Simulation summary

PBE0-D3(BJ) run on gas-phase reaction Ti(NMe2)3(O2CH) → Ti(NMe2)3 + O2CH finished: minimum Ti-O distance to the leaving ligand in the reactant = 2.135 Å, largest Ti-O separation between the centre and the leaving ligand in the reactant = 2.232 Å, Wiberg-Mayer bond order to the leaving group (total) = 0.60, Σq_Bader over the atoms of the leaving ligand, reactant state = -0.77 e, De (frozen fragment geometries) = 540 kJ/mol